DFT-PBEsol run on B2 NiAl (Pm-3m), (110) surface, 6.1 Å film (remark: doubtful: it includes the strain energy of another functional's geometry) finished: surface energy = 1.8 J/m2
PET-OMAD-S (machine-learned potential) run on Ti2CN (R-3m), (11-20) facet, film thickness 4.5 Å finished: surface energy = 3.7 J/m2
DFT-PBE run on Ni2Ge3 (P-3m1), (10-10) facet, film thickness 3.5 Å finished: surface energy = 1.2 J/m2
PET-OMAD-S (machine-learned potential) run on rocksalt InN (Fm-3m), (110) facet, film thickness 6.7 Å finished: surface energy = 1.6 J/m2